compound  symmetry  case  method  remark  result
CuCdGe2As4  I-4  +1.2% biaxial strain in the (001) plane  DFT (PBEsol)  doubtful: the average over energy may be far from the value at the Fermi level itself, and can even change the other way  electronic density of states near the Fermi level (within about 0.2 eV) 0.457 states/eV per atom
Nb2BiS6  No. 12  -1.5% (001) biaxial strain, out-of-plane dimension fixed  HSE12s  -  electronic density of states near the Fermi level (within about 0.2 eV) 0.098 states/eV per atom
Al5As2Sb3  No. 166  -  TM  -  electronic density of states near the Fermi level (within about 0.2 eV) 0.390 states/eV per atom
C6H6TlIO2  No. 2  at the lattice parameters of C6H6AlIO2  HSE06+D3  -  calculated smallest valence-to-conduction band gap at the same k-point 3.970 eV; hole effective mass (harmonic mean over directions) 2.605 m_0